Computed values

monoclinic HfO2(-111) hydroxylated to 2.3 bridged and 2.3 terminal OH groups/nm², C atom (in C9H17HfN2O3; bonded to H, 2 C and Hf; C-C 1.38 to 1.42 Å, C-Hf 2.52 Å) of the adsorbed product of the step O-Hf(C5H5)(NMe2)2* + O3 → O-Hf(NMe2)2(C5H5O3)* (earlier: HfCp(NMe2)3 binds at O-H and loses NMe2 as HNMe2), adsorption density 0.76 nm⁻²; HSE06 ΔSCF on r2SCAN+rVV10 geometries (remark: not checked against measurements; the product may have lower forms); core-level C 1s binding-energy shift (relative to C bonded to H, 2 C and Hf in gaseous HfCp(NMe2)3): 0.29 eV